{"formula": "Tm-doped antipolar orthorhombic Pbca ZrO2 with 12.5% Tm on the cation sites and 3.12% charge-compensating O vacancies on the O sites", "case": "fully relaxed Zr28Tm4O62 supercell, one special quasi-random structure", "xc": "r2SCAN+rVV10", "effective number of nearest neighbors of Tm": 6.6, "mean bond length around Tm [Å]": 2.257, "effective number of nearest neighbors of Zr": 6.6, "mean bond length around Zr [Å]": 2.142, "effective number of nearest neighbors of O": 3.4, "mean bond length around O [Å]": 2.151}